Task: estimate the PET-OMat-S+D3(BJ) (machine-learned potential) result for MoSSe (Pnnm).
Answer: formation energy -0.85 eV/atom

Q: What does DFT-r2SCAN give for CsNaTlSb (R3m)?
A: The hole mass (harmonic mean over directions) is 0.479 m_e.

Q: What does DFT-HSE06 give for a substitutional sodium impurity at the lithium site in IrLiF6 (No. 148) (1 out of 4)?
A: The net spin moment of the cell is 7.998 μB and the largest spin moment on one atom is 1.397 μB.

Q: What does DFT-PBEsol give for Ni12ZnGe3 (Im-3m)?
A: The density of states within about 0.4 eV of the Fermi level is 0.962 states/eV per atom, the spin polarisation near the Fermi level is -15.10 %, the largest spin moment on one atom is 0.144 μB and the energy of mixing from Ni3Ge and Ni3Zn in the Pm-3m structure is 1.950 meV/atom.